Calculated properties

We ran HSE06 on a Li(Ge) center in quartz-type GeO2 and found that its dNN(Li–O) at q = 0 is 1.86 Å, its Li off-site displacement, q = 0 is 1.29 Å, its dNN(Li–O) at q = -1 is 1.81 Å, its Li off-site displacement, q = -1 is 1.05 Å, its dNN(Li–O) at q = -2 is 1.80 Å and its Li off-site displacement, q = -2 is 0.44 Å.